Computed values

PET-OMat-S (machine-learned potential) run on A15 Nb3Si (Pm-3n), +2.4% biaxial strain in the (111) plane finished: E_strain = 15.11 meV per atom, mean in-plane normal stress in the tension-positive convention = 5.886 GPa
DFT-r2SCAN run on Mg4ZnGa (P4/mmm), +3% [100] uniaxial strain, lateral dimensions fixed (remark: doubtful) finished: E_strain = 4.272 meV per atom
PET-OMat-S (machine-learned potential) run on Fe3CoPd2Ni6 (P4mm), under biaxial strain of +0.5% in the (110) plane finished: E_strain = 0.617 meV per atom, mean in-plane normal stress in the tension-positive convention = 1.678 GPa
EAM (force field) run on MgFePd6 (P4/mmm), under biaxial strain of +1% in the (001) plane finished: E_strain = 1.013 meV per atom, mean in-plane normal stress in the tension-positive convention = 1.029 GPa
DFT-PBEsol run on V3W5 (Im-3m), uniaxial [111] strain of +2.4% (remark: doubtful) finished: E_strain = 6.631 meV per atom
PET-OMAD-S (machine-learned potential) run on Ag2CdGeTe4 (I-42m), uniaxial [100] strain of -3% finished: E_strain = 2.299 meV per atom, longitudinal stress in uniaxial tension (+) or compression (−) = -0.731 GPa
r²SCAN+D3(BJ) run on C18H4Cl4As4S4 (P-1), uniaxial [001] strain of -3% finished: E_strain = 1.216 meV per atom, longitudinal stress in uniaxial tension (+) or compression (−) = -0.782 GPa
SG4 run on LaAg5Se4 (C2/m), under biaxial strain of +1.6% in the (100) plane finished: E_strain = 1.826 meV per atom, mean in-plane normal stress in the tension-positive convention = 0.778 GPa
r²SCAN+rVV10 run on orthorhombic GeSe, under biaxial strain of +3% in the (001) plane, other dimensions fixed finished: E_strain = 9.435 meV per atom, mean in-plane normal stress in the tension-positive convention = 2.039 GPa
PET-OMat-S (machine-learned potential) run on Mn4NiAl5 (P4/mmm), +2% biaxial strain in the (100) plane, other dimensions held finished: E_strain = 10.30 meV per atom, mean in-plane normal stress in the tension-positive convention = 5.994 GPa
DFT-r2SCAN run on In5GaP3Sb3 (P3m1), +1.2% uniaxial strain along [0001] finished: E_strain = 1.263 meV per atom, longitudinal stress in uniaxial tension (+) or compression (−) = 1.159 GPa
SevenNet-l3i5 (machine-learned potential) run on Nb5Ag (Cmmm), uniaxial [001] strain of -1.6% finished: E_strain = 0.727 meV per atom, longitudinal stress in uniaxial tension (+) or compression (−) = -0.796 GPa